DFT results

LaGaAl2O6 (P-1, no. 2) by hybrid DFT (HSE06) → mean bond length at the Ga site for 7-fold coordination 2.312 angstrom